First-principles data

r2SCAN predicts that defect chalcopyrite ZnAl<sub>2</sub>Se<sub>4</sub> (-2% uniaxial deformation along [001]) has a harmonic average of the effective mass of holes over crystal directions of 0.467 m_e, an E<sub>strain</sub> of 1.306 meV/atom and a tension-positive uniaxial stress of -0.845 GPa.